Computed values

Q: What does r²SCAN+rVV10 give for a Ta<sub>2</sub>C (01-11)/Te<sub>2</sub>SO<sub>7</sub> (110) stack?
A: The minimum distance across the interface d<sub>min</sub> is 1.99 Å and the interface dipole barrier is 0.03 eV.

Q: What does r²SCAN+rVV10 give for Fm-3m HfC(100) on I-42m Cu2HgSiTe4(001)?
A: The minimum distance across the interface d<sub>min</sub> is 1.92 Å and the interface dipole barrier is -0.18 eV.

Q: What does r²SCAN+rVV10 give for a WN (10-10)/TaN (11-20) (P-62m) stack?
A: The minimum distance across the interface d<sub>min</sub> is 2.01 Å.

Q: What does r²SCAN+rVV10 give for Pm-3m HfIr3(110) on Cc Cu2GeSe3(010)?
A: The minimum distance across the interface d<sub>min</sub> is 2.38 Å and the interface dipole barrier is -0.05 eV.